[r2SCAN meta-GGA] tetragonal MgPbS2 [P4/mmm]: crystallographic density D_x = 5.379 g/cc, average nearest-neighbor distance = 2.834 Å, average distance between Pb and its 6 nearest neighbours = 2.836 Å, average distance between Mg and its 6 nearest neighbours = 2.836 Å